Crystal  Space group  measured  Method  Remark  ΔEf [eV per atom]
AlIn2Sb4Tl  P-4m2  -  DFT (PBEsol)  doubtful: it includes the strain energy of another functional's geometry  0.0
O6ScSn2Ta  Pmm2  -  DFT (PBE)  -  -2.3
CrSi2  Fm-3m  CrSi2 (P6222): formation enthalpy -77.3 kJ/mol (298 K)  AM05  doubtful: it includes the strain energy of another functional's geometry  0.1
ordered Ta0.5Nb0.5P  P-6m2  -  DFT (PBE)  doubtful: it includes the strain energy of another functional's geometry  -1.0
S4TaW  R3m  -  vdW-DF  doubtful: it includes the strain energy of another functional's geometry  -1.0
ordered MoS0.75Te1.25  Cm  -  rVV10  -  -0.4
CuAu-type In0.5Ga0.5P  -  -  DFT (PBE)  -  -0.3
Ta3Ge5  P4/mmm  -  MS2  doubtful: it includes the strain energy of another functional's geometry  0.2
CuI2NaO6  Pc  -  MACE-MPA-0 (machine-learned potential)  -  -0.8
CN2Ti3  I4/mmm  -  MACE-MPA-0 (machine-learned potential)  -  -1.5
Sn3As4  P63/m  -  DFT (LDA)  -  0.2
ReS2Se2W  P3m1  -  MACE-MPA-0 (machine-learned potential)  doubtful: it includes the strain energy of another functional's geometry  -0.4